1. TaMoS2Se2 (space group No. 187), cell parameters taken from MoReS2Se2: PBE+D3(BJ) mean NN distance 2.487 Å, average distance from the Ta site to its 6 nearest neighbors 2.455 Å
2. AlSc2InN4 (space group No. 115), uniaxial strain ∥ [100]: -2.25%, transverse dimensions constant: DFT (PBE) mean NN distance 2.040 Å, minimum distance from Al to its nearest neighbors 1.940 Å, maximum first-shell bond length around aluminum 1.962 Å